Crystal & Space group & System & Method & Remark & Formation energy [eV] \\
\hline
tetragonal Ba2 F2 Fe2 O1 S2 & I4/mmm, #139 & neutral vacancy on the O sublattice, 36-atom host supercell, chemical potentials taken from the elemental phases & r²SCAN+rVV10 & doubtful: it includes the strain energy of another functional's geometry & 4.14 \\
Ti5MoCo4 & P4/mmm & neutral Ti vacancy (site 1 of 3), 40-atom cell, from the pure elements & r²SCAN+rVV10 & - & 2.51 \\
PbCd5Se6 & R3 & neutral Se interstitial, 24-atom cell, from the pure elements & DFT-r2SCAN & - & 1.02 \\
hexagonal Ba1 Ir1 & P6_3/mmc, #194 & neutral vacancy on the Ir sublattice (site 2 of 2), 32-site supercell, μ_Ir at the Ir-rich limit & r²SCAN+SOC & doubtful: it includes the strain energy of another functional's geometry & 1.58 \\
trigonal Ba3 Cu2 Mg2 Sb4 & P-3m1, #164 & neutral vacancy on the Cu sublattice, 44-atom host supercell, chemical potentials taken from the elemental phases & DFT (LDA) & doubtful: it includes the strain energy of another functional's geometry & 0.12 \\
Cd4HgTe5 & Cm & neutral H interstitial, 30-atom cell, from the pure elements & r²SCAN+D3(BJ) & doubtful & 1.59 \\
tetragonal Ag1 Ba1 In1 Mg2 & I4mm, #107 & neutral O interstitial defect, 45-atom host supercell, chemical potentials taken from the elemental phases & DFT-HSE06 & doubtful: it includes the strain energy of another functional's geometry & -3.33 \\
Fe12B5Si & Immm & neutral B-on-Fe antisite (14-fold site), 36-atom cell, from the pure elements & DFT-HSE06 & doubtful: it includes the strain energy of another functional's geometry & 2.37 \\